Mo(110) surface with a 1/2 ML (2×1) oxygen overlayer in threefold sites, surface Mo atom (bonded to O and 10 Mo, and to N of the adsorbate; 1.1 Å below the adsorbate-free surface's top heavy atom) beside intact adsorbed pyridine, adsorbate coverage of 0.89 per nm²
functional: r2SCAN+rVV10
bond length Mo-O: 2.04 Å
shortest bond length Mo-Mo: 2.58 Å
longest bond length Mo-Mo: 3.18 Å
bond length Mo-N (to the adsorbate): 2.57 Å

(111)-oriented polar orthorhombic Hf0.5Zr0.5O2 (space group Pca2_1) between short-circuited (0001)-oriented ruthenium electrodes, 6 cation planes thick, ordered alloy, hcp Ru strained to fit the film, abrupt single-domain model, polarization counted from cubic fluorite, with Si in place of all the outermost cations at its top interface, polarized toward the top interface
functional: TASK on r2SCAN+rVV10 geometries
remark: the same calculation in HSE06 missed its lab check; the film became distorted at an interface
electron barrier (interface that the polarization points away from): 2.22 eV
electron barrier (interface that the polarization points toward): 2.75 eV
hole barrier (interface that the polarization points away from): 2.99 eV
hole barrier (interface that the polarization points toward): 2.46 eV

NiAl(110) (clean surface), O atom (bonded to C; O-C 1.17 Å) of intact adsorbed Co(CO)3(NO), adsorbate coverage of 1.08 per nm²
functional: PBEsol ΔSCF on r2SCAN+rVV10 geometries
remark: not checked against measurements
core-level O 1s binding-energy shift (relative to O bonded to C in gaseous Co(CO)3(NO), after adding the adsorbate-free surface's work function): -3.82 eV

the reaction Ru(dmbd)* + O* → Ru(CH3C(CH2)C(CH2)CH2)* + OH* on Ru(10-15), dmbd: 2,3-dimethylbutadiene
functional: harmonic transition-state theory on optB88-vdW//rev-vdW-DF2
remark: the same calculation in rev-vdW-DF2 missed its lab check on barriers
log10 of the forward rate constant in s⁻¹ (200 °C, per site at unit coverages): -2.2
log10 of the forward rate constant in s⁻¹ (300 °C, per site at unit coverages): 0.4
log10 of the forward rate constant in s⁻¹ (400 °C, per site at unit coverages): 2.2
log10 of the backward rate constant in s⁻¹ (300 °C, per site at unit coverages): -1.0

the aqueous cleavage of the Si-N bond of Si(NHSiH3)(NH2)2-NH2 (a cluster model of silicon nitride) by F⁻, 3 further explicit waters, etchant at 1 mol/L, associative path
functional: ωB97M-V/SMD//B3LYP-D4
remark: this method missed its lab check
electronic energy of the reactant complex relative to the separated reactants: -42.1 kJ/mol
electronic energy of the first transition state relative to the separated reactants (Si-F forms): -7.2 kJ/mol
electronic energy of the first intermediate relative to the separated reactants (adduct): -34.4 kJ/mol
electronic energy of the second transition state relative to the separated reactants (H transfer): -21.5 kJ/mol
electronic energy of the second intermediate relative to the separated reactants (adduct): -42.8 kJ/mol
electronic energy of the third transition state relative to the separated reactants (Si-N breaks): -9.1 kJ/mol

gaseous AlFBr2
functional: RPBE//r2SCAN+rVV10
remark: only r2SCAN+rVV10 has a lab check's verdict
dimerisation energy (per dimer, negative if bound): -1.34 eV

TiI on the Si/Ti-terminated (0001) surface of Ti5Si3
functional: RPBE//rev-vdW-DF2
remark: the same calculation in rev-vdW-DF2 missed its lab check; its magnetic state may differ from rev-vdW-DF2's; some starts fell apart, so it may be short-lived
formation energy (against Ti(s), HI(g) and H2(g)): -2.19 eV

gaseous MoH(SiH3)Cl4
functional: ωB97X-D3(BJ)
remark: a species has a lower, rearranged form
dipole moment: 1.03 D

an adlayer of EtCp on Al/Ir-terminated IrAl(110), 1.79 nm² cell
functional: optB88-vdW//rev-vdW-DF2
remark: not checked against measurements; a forced packing, past saturation
mean formation energy per adsorbate (4.5 per nm², against CH4(g) and H2(g)): 6.73 eV

indium phosphide [F-43m, no. 216], [100] compression with full transverse and shear relaxation
functional: r2SCAN meta-GGA
transverse strain (along [010], at 24% compressive strain): 9.9 %
transverse strain (along [010], at 26% compressive strain): 10.8 %
transverse strain (along [010], at 28% compressive strain): 11.7 %
transverse strain (along [010], at 30% compressive strain): 12.6 %

SiMe3(NMe2) adsorbed on bare monoclinic ZrO2(-111), 0.75 intact molecules per nm²
functional: RPBE-D3//r2SCAN+rVV10
remark: not checked against measurements
adsorption energy (negative if bound): -1.17 eV

dissociative attachment process e + PtCl4 → Cl + PtCl3⁻ in the gas phase
functional: ωB97M-V//ωB97X-D3(BJ)
remark: not checked against measurements
thermochemical threshold energy at 0 K: -2.66 eV

Ni_6/W2N(001), tetragonal β-Mo2N prototype, unterminated, lowest-energy structure found, unreacted with the surface
functional: r2SCAN+rVV10
remark: this method missed its lab check; rests on an intact structure that is metastable against reacting with the surface; the slab's magnetism may be an artefact; the surface is metastable, as it has a lower form; the flat form isn't level
binding energy per atom against isolated adatoms (positive if bound): 0.11 eV
energy to detach one atom as an isolated adatom: 0.00 eV
energy per atom relative to the bulk metal: 0.24 eV
binding energy per atom against free atoms (positive if bound): 4.60 eV
energy to split into adsorbed clusters of 4 and 2 atoms: 0.94 eV
energy to split into adsorbed clusters of 3 and 3 atoms: 0.26 eV

aluminum nitride [P63mc, no. 186], ordered alloy with tin at a site fraction x = 1/8 on the aluminum sublattice, B4 parent lattice, cell formula Al7SnN8, cell symmetry P3m1, total charge 0, tensile axis [0001], uniaxial stress conditions
functional: RPBE
true tensile stress (at 1% tensile strain): 2.67 GPa
true tensile stress (at 2.5% tensile strain): 6.76 GPa
true tensile stress (at 5% tensile strain): 13.4 GPa
true tensile stress (at 7.5% tensile strain): 19.3 GPa
true tensile stress (at 8.8% tensile strain): 21.7 GPa
true tensile stress (at 10% tensile strain): 23.7 GPa

the reaction cyclo[C(CH2CH3)(O)CHCHCHCH]* → (EtCp)* + O* on Ir(211)
functional: harmonic transition-state theory on RPBE//rev-vdW-DF2
log10 of the forward rate constant in s⁻¹ (200 °C): -2.7
log10 of the forward rate constant in s⁻¹ (300 °C): 0.1
log10 of the forward rate constant in s⁻¹ (400 °C): 2.0
log10 of the backward rate constant in s⁻¹ (300 °C, per site at unit coverages): -8.3

gaseous IrH2Cl3
functional: PW6B95-D3(BJ)//ωB97X-D3(BJ)
remark: a species has a lower, rearranged form; strong spin-orbit coupling is left out
energy of the triplet relative to the singlet: 22.5 kJ/mol

quartz (silica) [P3221, no. 154], B interstitial, charge +2, spin 1/2, about C1 symmetry, nucleus: O with 2 Si at 1.61 to 1.62 Å, 3.14 Å from the atom with the most spin
functional: DD-PBE0 on HSE06 geometries
remark: this charge is never the stable one
isotropic ¹⁷O hyperfine coupling a: -15.4 MHz
axial ¹⁷O hyperfine coupling b (A∥ = a + 2b): -2.10 MHz
quadrupole coupling eQVzz/h of ¹⁷O: -5.44 MHz
net spin on the atom (in its Voronoi cell): 0.022 electrons

CH3CHCH2* → CH2CHCH2* + H* on Rh(111) precovered with 4.0 CH3C/nm², supercell area of 1.01 nm²
functional: harmonic transition-state theory on r2SCAN+rVV10//rev-vdW-DF2
remark: the same calculation in rev-vdW-DF2 missed its lab check on clean surfaces' barriers; the slab's lower magnetic state isn't used
log10 of the forward rate constant in s⁻¹ (200 °C): 9.9
log10 of the forward rate constant in s⁻¹ (300 °C): 10.4
log10 of the forward rate constant in s⁻¹ (400 °C): 10.7
log10 of the backward rate constant in s⁻¹ (300 °C, per site at unit coverages): 4.6

amorphous indium gallium zinc oxide with an atomic ratio of In:Ga:Zn = 1:2:1, In atom (neighbours O at 2.08, 2.09, 2.15, 2.28 and 2.31 Å; H at 2.03 Å; nearest metal In at 3.05 Å; 2.03 Å from the defect) with the most spin in its sphere at an O vacancy holding two H (charge +1; as H2; the missing O was bonded to 2 In, 1 Ga and 1 Zn; nearest metals Zn at 2.3 Å, In at 2.3 Å, In at 2.5 Å, Ga at 2.5 Å and In at 3.3 Å)
functional: LAK on r2SCAN geometries
remark: not checked against measurements; a learned potential made the glass; the isotropic part lacks core polarization; this form is never the stable one in HSE06
isotropic ¹¹⁵In hyperfine coupling: 1310 MHz
principal ¹¹⁵In hyperfine value (smallest in size): 1254 MHz
principal ¹¹⁵In hyperfine value (middle in size): 1262 MHz
principal ¹¹⁵In hyperfine value (largest in size): 1413 MHz

first transition state in the aqueous cleavage of the Si-N bond of Si(NH2)2F-NH2 (a cluster model of silicon nitride) by acid hydrolysis with H3O⁺, 3 further explicit waters, etchant at 1 mol/L, associative path; at this point: Si-O forms
functional: B3LYP-D4/C-PCM
Si-N distance (bond to the leaving group): 1.700 Å
magnitude of the imaginary frequency: 78 cm-1
Si-O distance (forming bond): 2.916 Å
angle between the forming bond and the bond to the leaving group: 76 degrees

initially bare monoclinic HfO2(-111), after adsorbing 1.5 HCl per nm², 1.31 nm² cell
functional: r2SCAN+rVV10
mean Bader charge (added H bonded to 1 O): 0.60 e
mean H-O bond length (added H bonded to 1 O): 0.963 Å

I atom transfer from adsorbed SiF3I to the Si-terminated NbSi2(10-12) surface, leaving SiF3*
functional: harmonic transition-state theory on rev-vdW-DF2
remark: this method missed its lab check on barriers
log10 of the forward rate constant in s⁻¹ (200 °C): 11.0
log10 of the forward rate constant in s⁻¹ (300 °C): 11.2
log10 of the forward rate constant in s⁻¹ (400 °C): 11.4
log10 of the backward rate constant in s⁻¹ (300 °C, per site at unit coverages): -0.5
log10 of the reaction probability per collision from the gas (300 °C): -2.2

O on N's site in a stack of monoclinic HfO2(010) between TiN(001) electrodes with 7.5 more O per nm², located in the electrode at a distance of 4.4 Å from interface #1, CN = 6 (Ti), areal concentration 9.4×10¹³ cm⁻²
functional: GGA-PBEsol
remark: one site in one model; not checked against measurements
formation energy at the electrode's Fermi level (against O2 molecules and N2 molecules): -2.01 eV

amorphous Al2O3, one N2 molecule, at one cell's lowest site, centred 2.32 Å from the nearest atom of the undisturbed glass, closest contact N to Al 2.14 Å, at rest
functional: r2SCAN+rVV10
remark: a learned potential made the glass; for the intact gas, which may also react with the glass
harmonic wavenumber of the guest with the glass held still (highest mode): 2470 cm-1
harmonic wavenumber of the guest with the glass held still (2nd highest mode): 330 cm-1
harmonic wavenumber of the guest with the glass held still (3rd highest mode): 270 cm-1
harmonic wavenumber of the guest with the glass held still (4th highest mode): 240 cm-1
harmonic wavenumber of the guest with the glass held still (5th highest mode): 220 cm-1
harmonic wavenumber of the guest with the glass held still (6th highest mode): 160 cm-1